1. the gas-phase reaction SiH3(CF3) → SiH3 + CF3: PBE0-D3(BJ) interatomic distance from silicon to the carbon atom of the leaving ligand in the reactant 1.933 angstrom, sum of Wiberg-Mayer bond orders to the leaving ligand 0.84, relaxed force constant of the bond that breaks 256 N/m, atoms-in-molecules (AIM) charge on the leaving ligand in the reactant -0.75 e, bond snapping energy (electronic, unrelaxed fragments) 363 kJ/mol
2. gaseous GeHEt, name: ethylhydridogermanium: r2SCAN-D4//ωB97X-D3(BJ) (remark: not checked against measurements) vertical ionization potential 8.45 eV, AIE 8.04 eV, E(neutral) − E(anion) with both at the neutral equilibrium geometry 0.93 eV, adiabatic electron affinity E$_{ea}$ 1.01 eV, anion vertical detachment energy 1.05 eV
3. gas-phase ion-pair formation e⁻ + NsBu2 → CH3CH2CHNCH(CH3)CH2CH3⁺ + CH3⁻ + e⁻, parent molecule: di-sec-butylaminyl radical: ωB97M-V//ωB97X-D3(BJ) (remark: not checked against measurements) thermodynamic threshold energy at 0 K 9.12 eV
4. amorphous In-Ga-Zn oxide (In:Ga:Zn = 1:2:1), Zn atom (bonded to 4 O; 2.60 Å from the defect) at interstitial H (charge -1; as H on metal; nearest metals Zn at 1.7 Å, Ga at 1.9 Å, Zn at 2.6 Å, Ga at 2.9 Å and In at 3.0 Å): HSE06 on r2SCAN geometries (remark: such values missed their lab check; a learned potential made the glass; usually not the lowest form at this charge; includes a lasting rearrangement of the glass) ⁶⁷Zn quadrupolar coupling constant C_Q 22.7 MHz
5. a-ZrO$_2$, reaction Zr-O + NH3 → Zr-NH2 + H-O of one molecule with one Zr-O bond, one bond selected for low E$_{TS}$, r = 2.03 Å, CN(attacked Zr) = 7 O, CN(leaving O) = 3 Zr, θ(Zr–O–Zr) = 106° and 110° relative to the bond: PBE0-D3(BJ) on r2SCAN+rVV10 geometries (remark: barely checked against measurements; a learned potential made the glass; other bonds change too; probably about 0.2 eV too low, to judge by coupled cluster on molecules; the search is unsure in glasses with a metal; includes the molecule's move from another atom, where it may react more easily; the attacked bond doesn't fully break) activation energy E$_a$ from the lowest-energy pre-reaction state at the bond 0.64 eV
6. single gas-phase pair of neutral Al and W atoms, lowest potential curve found, separated-atom asymptote set to zero: scalar-relativistic ωB97M-V (remark: not checked against measurements) interaction potential at an internuclear distance of 0.6 Å 755.6 eV, interaction potential at an internuclear distance of 0.7 Å 443.7 eV, interaction potential at an internuclear distance of 0.8 Å 277.0 eV
7. product complex of the vapor-phase ligand redistribution RuF5 + BH3 → RuHF4 + BH2F, quartet: ωB97X-D3(BJ) S − S(separated reactants) at 298 K and 1 bar -96.1 J/(mol K), sum of Hirshfeld charges on the atoms of the first reactant -0.17 e, N$_α$ − N$_β$ on the first reactant fragment 3.02
8. interstitial F at the (103)[010] symmetric tilt grain boundary in C11b MoSi$_2$, one segregated atom for every 0.99 nm² of boundary: PBEsol (remark: not checked against measurements) Δ(2γ_int) per solute atom in the Rice-Wang model, solute at its most stable site on either fracture surface (negative = embrittling) -4.69 eV
9. a-Hf$_2$Si$_2$O$_5$N$_2$, reaction Hf-N + NH3 → Hf-NH2 + H-N of one molecule with one Hf-N bond, at one 2.01 Å bond picked for a low transition state and for a low product, with the attacked Hf bonded to 4 O and 2 N, and the leaving N to 2 Si and 1 Hf at angles of 121° and 138° to the bond: transition-state theory on r2SCAN+rVV10 (remark: not checked against measurements; a learned potential made the glass; other bonds change too; may be several orders of magnitude too high; the search is unsure in glasses with a metal; includes the molecule's move from another atom, where it may react more easily; rough, as the saddle's unstable mode wasn't resolved; the attacked bond doesn't fully break; a higher saddle may lie on the way; no tunnelling or back reaction) log10 of the first-order rate constant in s⁻¹ at 25 °C for a molecule adjacent to the bond -5.9
10. 3C-SiC in F-43m, Co migration by the interstitial mechanism, path: the lowest for long-range travel, charge 0: PBEsol (remark: not checked against measurements) lowest principal value of the elastic dipole difference, saddle point minus orientation-averaged ground state (positive = expansive) -4.6 eV, intermediate principal component of the activation elastic dipole, saddle point minus orientation-averaged ground state (positive if it expands the crystal) 11.3 eV, largest principal value of the saddle-point elastic dipole tensor relative to the orientationally averaged ground-state dipole tensor (positive for lattice expansion) 11.4 eV
11. amorphous HfO2 with 6.7 OH per nm², inhibitor layer of aniline (bound by aniline + OH* → C6H6N* + H2O), 1.19 nm² cell: optB88-vdW//r2SCAN+rVV10 (remark: r2SCAN+rVV10 missed its lab check on layers' densities and losses; one patch of a glass that a learned potential made; the full layer is unfavourable at 200 °C and 100 Pa) incremental reaction energy per molecule from 3.3 to 4.2 molecules per nm² 0.55 eV, incremental reaction energy per molecule from 4.2 to 5 molecules per nm² 1.20 eV
12. 6-atom Mo nanocluster on adsorbate-free beta-Si$_3$N$_4$(0001), putative global minimum, unreacted with the surface: r2SCAN+rVV10 (remark: this method missed its lab check; an atom lies within the surface; the surface is metastable, as it has a lower form; the flat form isn't level) energy cost of splitting off one atom as an isolated adatom -0.32 eV
13. pseudomorphic Nb overlayer on Rh(100), 1 monolayer: r2SCAN+rVV10 workfunction 4.88 eV, shortest interfacial bond length to substrate Rh 2.77 angstrom, net Bader charge per atom of the first layer 0.44 e, magnitude of the Hirshfeld spin moment per top-layer atom 0.00 μB, top-layer d-band center, ε$_d$ − E$_F$ 0.67 eV
14. the gas-phase dissociative electron attachment e⁻ + GeF3Br → GeF2Br + F⁻: r2SCAN-D4//ωB97X-D3(BJ) (remark: not checked against measurements) thermodynamic threshold energy at 0 K 1.78 eV
15. amorphous In-Ga-Zn-O (In:Ga:Zn = 3:2:1), O atom (bonded to 3 In at 2.09 to 2.13 Å), quenched sample no. 1, free of defects: r²SCAN (remark: such values missed their lab check; a learned potential made the glass) ¹⁷O NMR quadrupolar coupling parameter C_Q 4.64 MHz, asymmetry parameter η of the electric field gradient tensor 0.14
16. the aqueous oxidation of the Ge-Ge bond of GeH(SiH3)2-GeH3 (a cluster model of SiGe) by peracetic acid, 3 further explicit waters, etchant at 1 mol/L, one-step oxidation: ωB97M-V/C-PCM//B3LYP-D4 (remark: this method missed its lab check; probably too high, as this functional overestimates saddles with a long O-O bond) Gibbs energy of the transition state relative to the separated reactants (2 Ge-O bonds form, Ge-Ge breaks and O-O breaks, 25 °C) 167.0 kJ/mol
17. wurtzite AlN in P63mc, vacancy of N, charge +1: r²SCAN (remark: such values missed their lab check, which had only other elements) initial-state Al 2p core-level binding-energy shift relative to the perfect crystal, averaged over 3 atoms 1.9 Å from the defect center 1.10 eV, Al 2p XPS binding energy shift from the pristine host (initial-state approximation, one atom 2.0 Å away from the defect center) 1.10 eV, Al 2p XPS binding energy shift from the pristine host (initial-state approximation, one atom 3.1 Å away from the defect center) 0.46 eV
18. single Ru adatom on Ru(0001), with a full layer of H in fcc hollows: r2SCAN+rVV10 (remark: the adatom is metastable, as it's lower once it enters or rearranges the surface; functionals disagree on its spin) nearest-neighbor H distance at the lowest-energy site 1.81 angstrom, Δz from the clean surface's topmost atom, at the most stable binding site 0.89 angstrom, net Bader charge at the lowest-energy adsorption site 0.32 e, absolute Hirshfeld spin moment of the adatom at its most stable site 1.87 μB
19. one F atom replacing one O atom in a-InGaZnO$_4$ at a reduced density of 5.24 g/cm³, ½F$_2$ and ½O$_2$ reservoirs, electron chemical potential at the CBM, O site with Ga/Zn/In bonds of 1.83/1.98/2.05 Å in the defect-free cell: DD-PBE0 (remark: a learned potential made the glass; not checked against measurements; one site in one model) formation energy of the defect in the +1 charge state -0.24 eV
20. interstitial Mo in amorphous MoN, largest-void insertion with ionic relaxation, mean of the per-site values: PBEsol on r2SCAN geometries (remark: not checked against measurements; a learned potential made the glass) insertion energy relative to bulk Mo 0.02 eV
21. NbC in Fm-3m, mode I cleavage on (110), cleaved between atomic layers 1.58 Å apart, each surface terminated by both Nb and C: RPBE on rescaled r2SCAN geometries (remark: not checked against measurements; may be of another magnetic state) rigid W$_{sep}$ (both faces together, unrelaxed) 6.44 J/m2, maximum traction under rigid separation (estimated at the r2SCAN peak-traction opening) 43.9 GPa
22. an O vacancy near the interface of monoclinic HfO2(001) on amorphous SiO2, 2.0 Å into the amorphous SiO2 from interface 1, at a site bonded to 2 Si: HSE06 (remark: one site in one model) integrated spin density in charge state +1 1 μB, minimum silicon–silicon separation across the vacancy in the +1 charge state 3.67 angstrom, largest Hirshfeld atomic magnetic moment, on Si, in charge state +1 0.66 μB
23. gas-phase electron-impact dissociative ionization C$_2$F$_5$CH$_2$OH + e⁻ → CH$_2$OH⁺ + C$_2$F$_5$ + 2e⁻, parent molecule: 2,2,3,3,3-pentafluoro-1-propanol: r2SCAN-D4//ωB97X-D3(BJ) thermodynamic threshold energy at 0 K 11.31 eV
24. (001)Si/SiO$_2$ structure (model no. 3), O atom (bonded to 3 Si at 1.76 to 1.88 Å; 2.6 Å from the defect's centre; 1.6 Å into the Si from the interface) at interstitial H (charge +1; 0.5 Å into the amorphous SiO2 from the interface) in a stack: HSE06 (remark: one small model of the interface; includes a wider rearrangement of the stack) IAO atomic charge of oxygen in the electronic ground state -0.79 e